Computed values

| Compound | Space group | Method | G-modulus [GPa] | Modulus of elasticity in tension [GPa] | Transverse contraction ratio | Density [g/cc] | Bulk modulus [GPa] | A^U |
|---|---|---|---|---|---|---|---|---|
| CaCu2ZnSi | Imm2, #44 | r²SCAN | 31.1 | 83.0 | 0.34 | 5.16 | 84.3 | 1.0 |